We ran DFT-r2SCAN on Li5Be12Al12 [I-43m] and found that its net moment is 0.0 μB/atom.